DFT results

We ran HSE06@PBE on SrSnS3 (strontium tin sulfide) in R3m (under 4.5 GPa pressure) and found that its calculated minimum vertical band gap is 1.280 eV.